r2SCAN meta-GGA gives monoclinic NiPt3Ge4 in Pm a reflectance at a wavelength of 450 nm of 51 %, a reflectance at a wavelength of 550 nm of 53 %, a reflectance at a wavelength of 633 nm of 51 % and a reflectance at a wavelength of 650 nm of 51 %.